single P atom on freestanding 1L h-BN with one V_B defect, transition-state structure for through-plane transport by HSE06-D3(BJ) on r²SCAN+rVV10 geometries → calculated HOMO–LUMO gap at the Γ point in a periodic sheet of 71 atoms 1.65 eV
non-crystalline In-Ga oxide of metal composition In:Ga = 1:1, Ga atom (bonded to 4 O; 2.67 Å from the defect) at an O vacancy (charge +2; the missing O was bonded to 1 In and 2 Ga; nearest metals Ga at 1.8 Å, In at 2.3 Å, Ga at 2.7 Å, Ga at 2.8 Å and In at 3.2 Å) by LAK on r²SCAN geometries (remark: such values missed their lab check; a learned potential made the glass; includes a lasting rearrangement of the glass) → ⁷¹Ga NMR quadrupolar coupling parameter C_Q -25.6 MHz
Sn8Ba3Li4 (#12), r²SCAN geometry, b < c < a setting by LAK → Fermi velocity averaged over the Fermi surface 4.78 ×10⁵ m/s
chlorine substituting for oxygen in amorphous In2O3, O site with original O–In bond lengths of 2.05, 2.11, 2.20 and 2.23 Å, EF at the CBM, referenced to ½Cl2 and ½O2 by DD-PBE0 (remark: a learned potential made the glass; not checked against measurements; one site in one model) → charged-state formation energy (q = +1) 2.30 eV
Cu2O(100) with 5.6×10¹⁴ cm⁻² bridging OH (copper native oxide model), reaction O-H* + Mo(MeCp)(CO)2(NO) → O-Mo(CO)2(NO)* + MeCpH (Mo(MeCp)(CO)2(NO) = dicarbonyl(methylcyclopentadienyl)(nitrosyl)molybdenum), 1.43 nm² periodic slab model by HSE06-D3(BJ)//r²SCAN+rVV10 (remark: r2SCAN+rVV10 missed its lab check on barriers) → activation energy from the adsorbed state 1.40 eV, transition-state energy referenced to the reactants at infinite separation 0.37 eV
dissociative electron attachment to gas-phase GaHCl2 yielding GaHCl⁻ + Cl by CCSD(T)//ωB97X-D3(BJ) (remark: not checked against measurements) → thermochemical threshold at 0 K 2.37 eV
zinc blende AlN with Y on 16.7% of the cation sites, stress-free, one quasi-random Al40Y8N48 cell by HSE06 on r²SCAN+rVV10 geometries (remark: not checked against measurements) → VBM relative to wurtzite, aligned at the anions -0.05 eV, conduction band edge position relative to the wurtzite conduction band edge, aligned at the anions -0.67 eV
reaction Co(acac)3* + H* → Co(acac)2* + Hacac* on Si-terminated CoSi2(111), Hacac: acetylacetone (enol), acac: acetylacetonate by rev-vdW-DF2 (remark: this method missed its lab check; the path may rise further; only an estimate, as no saddle converged) → Ea relative to separately adsorbed reactants 0.89 eV